{"compound": "Ca1 Cd1 Ge1", "space_group": "P4/nmm, #129", "system": "cell parameters taken from CaMgGe", "method": "DFT-PBEsol", "remark": "without LO-TO splitting", "top zone-centre optical mode [1/cm]": 185}